Simulation summary

Task: estimate the r2SCAN result for SO<sub>2</sub> (Aea2) (at 1.5 gigapascals).
Answer: directionally averaged hole effective mass (harmonic mean) 1.761 m_e

Q: What does r²SCAN+D4 give for beta-acetonitrile (C<sub>2</sub>H<sub>3</sub>N) (at 1 gigapascals)?
A: The directionally averaged hole effective mass (harmonic mean) is 1.646 m_e.

Task: estimate the MS0 result for CaV2O6 (C2/m) (-0.5% uniaxial strain along [010]) (remark: doubtful).
Answer: directionally averaged hole effective mass (harmonic mean) 3.515 m_e

Q: What does vdW-DF2 give for Rb<sub>2</sub>NaFeBr<sub>6</sub> (Fm-3m) (remark: not the ground state; doubtful)?
A: The directionally averaged hole effective mass (harmonic mean) is 1.306 m_e.

Task: estimate the r²SCAN+D3(BJ) result for NdHI2 (R3m) (on the lattice of LaHI2).
Answer: directionally averaged hole effective mass (harmonic mean) 1.650 m_e and maximum atom-resolved spin moment 2.959 Bohr magnetons

Q: What does PBEsol+D3 give for delafossite CuGaO<sub>2</sub> (applied [1-100]–[0001] shear of +2.25%) (remark: doubtful)?
A: The directionally averaged hole effective mass (harmonic mean) is 1.000 m_e.

Q: What does r2SCAN give for ZnSb<sub>2</sub>O<sub>6</sub> (C2/m) (at 5 gigapascals)?
A: The directionally averaged hole effective mass (harmonic mean) is 1.338 m_e.

Q: What does PBEsol give for GaAl3BN5 (Cm) (remark: doubtful)?
A: The directionally averaged hole effective mass (harmonic mean) is 0.648 m_e.